When a sheet of Mg2VI6 (C2/m) (2 layers) is calculated with EV93, the ionization potential is 4.55 eV.
We ran HSE06 hybrid DFT on the (110) surface plane of Mg$_{2}$GeSiN$_{4}$ (No. 31) (film thickness 8.4 Å) and found that its ionization potential is 5.14 eV.
We ran r2SCAN meta-GGA on the (11$\bar{2}$0) surface plane of LuRbO$_{2}$ (No. 194) (film thickness 6.8 Å) and found that its ionization potential is 3.13 eV.
When the (10$\bar{1}$0) surface plane of CrLiRb$_{2}$Br$_{6}$ (No. 164) (film thickness 12.6 Å) is calculated with MS1, the ionization potential is 5.95 eV.